An O atom (bonded to 1 In, 1 Ga and 1 Zn at 1.81 to 2.15 Å) in amorphous InGaZnO4 of low density (5.53 g/cm³) (defect-free, quenched sample 7) was studied in DFT (r2SCAN) (remark: such values missed their lab check; a learned potential made the glass; the sign means little, as η is near 1), where its C_Q (e²qQ/h) of ¹⁷O equals -4.51 MHz and its asymmetry ηQ of the quadrupole coupling tensor equals 0.91.